First-principles data

compound; symmetry; system; experiment; functional; remark; result
Y-Ir-Al compound YIr₂Al₃; P6/mmm, no. 191; -; -; r2SCAN meta-GGA; -; "lattice constant a 5.390 angstrom; lattice parameter c 4.065 angstrom; mass density 8.997 g/cm^3; mean NN distance 2.652 angstrom"
KScTeSe; P1, no. 1; -; -; rev-vdW-DF2; -; enthalpy of formation -1.47 eV atom⁻¹
W3Fe; Cmmm; -; -; r2SCAN meta-GGA; without LO-TO splitting; maximum zone-center phonon frequency (no LO-TO splitting) 267 cm^-1
Ba-Sr-Na compound Ba₂SrNa; Cmmm, no. 65; -; -; HSE06 hybrid DFT; -; computed band gap E_g 0.00 eV
Pd₂SO; Fmmm, no. 69; -; -; DFT (PBEsol); -; mean atomic volume 15.1 Å^3/atom
RbTlS₂ (rubidium thallium sulfide); P6̄m2, no. 187; -; -; PBEsol+D3(BJ); -; directionally averaged hole effective mass (harmonic mean) 1.137 m_0
Ta-Fe-Ni-Al compound TaFeNiAl; F4̄3m, no. 216; lattice fixed to that of TaFeIrAl; -; LDA+SOC; -; net magnetization 0.00 μB/atom
scheelite calcium tungsten oxide; -; +2% [001] uniaxial strain; unstrained CaWO4 (I41/a): static permittivity 10 (ceramic, microwave frequency, sintered 1150 C); DFT (PBEsol); -; static dielectric constant κ 11.4